| compound | symmetry | method | remark | magnetic moment per atom [Bohr magnetons per atom] |
|---|---|---|---|---|
| CaSO4 | I41/amd | DFT-PBE | - | 0.0 |
| SiF<sub>4</sub> | I-43m, cubic | r2SCAN+rVV10 | - | 0.0 |
| chalcopyrite AgInSe<sub>2</sub> | - | HSEsol | - | 0.0 |
| Lu<sub>2</sub>MgO<sub>4</sub> | Fd-3m, cubic | r2SCANh | - | 0.0 |
| TlCl<sub>2</sub> | P4/nbm, tetragonal | r2SCAN+rVV10 | - | 0.0 |
| Pr<sub>2</sub>Ni<sub>17</sub> | P6<sub>3</sub>/mmc, hexagonal | DFT-r2SCAN | 4f moments left out | 0.5 |
| Cs9Cr2P4H5 | C2/m | r2SCAN+rVV10 | - | 0.0 |
| Ta<sub>3</sub>CN | P3m1, trigonal | r2SCAN+rVV10 | - | 0.0 |
| BaAgGe | P-6m2, hexagonal | DFT-r2SCAN | - | 0.0 |
| RbMnHfF<sub>7</sub> | Cmcm, orthorhombic | r2SCAN+U | the magnetic order is undecided | 0.5 |
| K<sub>2</sub>RuN<sub>2</sub> | I4/mmm, tetragonal | DFT-PBE | - | 0.0 |
| AgP<sub>2</sub> | P2<sub>1</sub>/c, monoclinic | DFT-PBE | - | 0.0 |
| TaSeS | R3m, rhombohedral | r2SCAN+rVV10 | - | 0.2 |
| YOBr | P4/nmm, tetragonal | vdW-DF3-opt2 | - | 0.0 |
| K<sub>2</sub>CrF<sub>4</sub> | P2<sub>1</sub>/c, monoclinic | r2SCAN+U+rVV10 | the magnetic order is undecided | 0.6 |
| CsGaCl4 | I-4 | r2SCAN+rVV10 | - | 0.0 |
| Ca<sub>2</sub>Ni<sub>2</sub>B | C2/c, monoclinic | DFT-r2SCAN | - | 0.0 |
| Cu<sub>2</sub>ReCl<sub>6</sub> | R-3, rhombohedral | r2SCAN+rVV10 | - | 0.0 |
| AgCd<sub>2</sub>InSe<sub>4</sub> | P-42c, tetragonal | r2SCAN+rVV10 | - | 0.0 |
| SmNi4Cd | F-43m, #216 | DFT-r2SCAN | 4f moments left out | 0.1 |
| Na<sub>2</sub>CuTaSe<sub>4</sub> | Pma2, orthorhombic | DFT-HSE06 | - | 0.0 |
| YNi6Sn6 | P6/mmm | DFT-r2SCAN | - | 0.0 |
| CdZnBe<sub>2</sub>Te<sub>4</sub> | I-42m, tetragonal | r2SCAN+rVV10 | - | 0.0 |
| BaAgAs | P-6m2 | DFT-HSE06 | - | 0.0 |
| MgSb<sub>2</sub>O<sub>6</sub> | P-31m, trigonal | DFT-r2SCAN | - | 0.0 |
| BaCoN | P6<sub>3</sub>/mmc, hexagonal | DFT-r2SCAN | - | 0.0 |
| KBF<sub>4</sub> | Ama2, orthorhombic | DFT-PBE | - | 0.0 |
| PdTeCl | Pmmn, orthorhombic | HSEsol | - | 0.0 |
| VSBr3 | P2/c | r2SCAN+U+rVV10 | - | 0.0 |
| Lu2HfO4S | R-3m | DFT-PBE | - | 0.0 |
| CoS | P6<sub>3</sub>mc, hexagonal | DFT-r2SCAN | - | 0.0 |
| PbB<sub>2</sub>O<sub>3</sub>F<sub>2</sub> | Pba2, orthorhombic | r2SCAN+rVV10 | - | 0.0 |